DFT results

| formula | symmetry | case | expt. | method | remark | calculated band-gap energy [eV] |
|---|---|---|---|---|---|---|
| Nb2Cu | P63/mmc | at 20 GPa | - | mBEEF | - | 0.0 |
| Cr3Al2B2 | Cmmm | - | - | DFT (PBEsol) | not the ground state | 0.0 |
| Nb3W2 | C2/m, #12 | - | - | DFT (PBEsol) | - | 0.0 |
| CsTlIn2Cl4 | P2/m | - | - | DFT (r2SCAN) | - | 2.5 |
| V11Fe | Immm | - | - | optB88-vdW | - | 0.0 |
| Al3BN2Sb2 | Pm, #6 | - | - | r2SCAN+D3(BJ) | - | 0.0 |
| Ta2Nb4As3P3 | Cm | - | - | hybrid DFT (HSE06) | - | 0.0 |
| NaClF6 | R-3 | - | - | MVS | - | 3.5 |
| C4H5N3O2 | P1, #1 | P = 3 GPa | - | HSE06+D3 | - | 3.0 |
| WReS2Te2 | Cm | at 2 GPa | - | HSE06+D3(BJ) | - | 0.0 |
| WMo2Te6 | C2/m | +1.2% biaxial strain in the (001) plane | - | hybrid DFT (HSE06) | - | 0.0 |
| Pt2NiPdS8 | P-1, #2 | - | - | DFT-LDA | - | 0.0 |
| Sn3Si3C4Ge2 | P3m1, #156 | P = 4 GPa | - | DFT (PBEsol) | - | 0.0 |
| In4Hf2PbO12 | P1, #1 | - | - | SCAN | - | 1.9 |
| NaLiB2C2 | P-6m2 | +1% uniaxial strain along [0001] | - | DFT (r2SCAN) | - | 1.2 |
| NbCrMo2C2N2 | P-3m1, #164 | - | - | SG4 | - | 0.0 |
| NbSn2Se2S4 | C2/m, #12 | (001) biaxial strain, ε∥ = +1.5%, ε⊥ = 0 | - | r2SCAN+D3(BJ)-ATM | - | 0.0 |
| C4H6O2 | Fdd2, #43 | P = 8 GPa | - | rVV10 | - | 4.3 |
| CaMn2As2 | P4/nmm, #129 | - | - | DFT (PBEsol) | not the ground state | 0.0 |
| ScPd | Cmmm, #65 | - | ScPd (CsCl type, Pm-3m): band gap = 0 eV (a metal, no gap) | hybrid DFT (HSE06) | - | 0.0 |
| LaAg5Se4 | C2/m, #12 | - | - | hybrid DFT (HSE06) | - | 0.6 |
| scheelite-type gadolinium arsenate | - | at the lattice parameters of GdTaO4 | - | hybrid DFT (HSE06) | - | 5.6 |
| NiCu | Pm-3m, #221 | at the lattice parameters of IrCu | - | MS-B86bl | - | 0.0 |
| CIN | R3m, #160 | - | - | HISS+SOC | - | 6.0 |
| NiAg3Cu4 | P2/m, #10 | - | - | DFT (PBEsol) | - | 0.0 |
| Ga2In2P3As | Cc, #9 | - | - | evGW@r2SCAN | - | 1.5 |
| Co3Fe2Pt | P3m1, #156 | - | - | OFR2 | - | 0.0 |
| Na2AgAuTe2 | P-6m2 | - | - | hybrid DFT (HSE06) | - | 0.0 |
| BaCaMg4P4 | Cmmm, #65 | - | - | DFT (PBEsol) | - | 0.4 |
| BaMgPH | P4/nmm, #129 | - | - | PBEsol+SOC | - | 1.4 |
| Sc2FeAl4Ge2 | I4/mmm | - | - | hybrid DFT (HSE06) | - | 0.0 |
| YLuAu2In4 | Amm2 | - | - | hybrid DFT (HSE06) | - | 0.0 |